Computed values

1. hydrogen interstitial in a-InGaZnO₄, defect charge -1, OH group bound through O to two Zn (2.08, 2.16 Å) and one In (2.11 Å), next-nearest O at 1.61 Å from H: r²SCAN (remark: a learned potential made the glass; this method's wavenumbers just missed their lab check) harmonic O-H stretching frequency 2926 cm-1, length of the O–H bond 1.006 Å, net Bader charge of H 0.62 e